Computed values

r2SCAN meta-GGA predicts that N_O in a-Ga2O3 (on a threefold-coordinated O site with Ga neighbors at 1.83, 1.91 and 1.92 Å in the pristine host) (remark: a learned potential made the glass; not checked against measurements, and a related check on crystals missed; one site in one model) has a reaction energy of filling the O vacancy (negative if favourable) (from ½N2, charge 0 when empty and -1 when filled, Fermi level at the conduction band minimum) of -1.00 eV and a reaction energy of filling the O vacancy (negative if favourable) (from ½N2, charge +2 when empty and -1 when filled, Fermi level at the conduction band minimum) of -1.80 eV. r2SCAN meta-GGA gives interstitial Ru (Ru_i) diffusion in c-boron nitride (path: the lowest for long-range travel, charge +1) (remark: not checked against measurements) a migration barrier of 2.29 eV. HSE06 + transition-state theory with a kT/h prefactor predicts that an O monovacancy close to the am-Al2O3/beta-Ga2O3(-201) heterointerface (3.3 Å into the β-Ga2O3 from interface 1, total charge +1, reaction: H in the O vacancy → the vacancy + H on a nearby anion) (remark: one path at one site in one model; not checked against measurements) has a log10 of the zero-point-corrected forward rate per second (at 125 °C) of -17.1 and a log10 of the zero-point-corrected forward rate per second (at 400 °C) of -4.6. transition-state theory on HSE06-D3(BJ)//r2SCAN+rVV10 predicts that tricarbonyl(trimethylenemethane)ruthenium adsorbed on a full inhibitor layer of acetylacetone (enol) (bound by Hacac + OH* → C5H7O2* + H2O; 2.0 per nm²), less one molecule per cell, on amorphous TiO2 with 4.1 OH per nm² (1.46 nm² cell, gas at 10 Pa) (remark: not checked against measurements; one patch of a glass that a learned potential made; with estimated vibrations) has a log10 of the equilibrium fractional coverage by the intact molecule, ignoring reactions (250 °C) of -6.0.